fcc Cu Σ13 (431)[-111] symmetric tilt grain boundary containing C, energetically preferred site, 0.98 nm² of boundary area per solute atom / r2SCAN meta-GGA / nearest Cu neighbour distance from the C solute: 1.95 Å / Bader charge of the C solute: -1.01 e / carbon solute atomic volume from Voronoi analysis: 7.9 Å³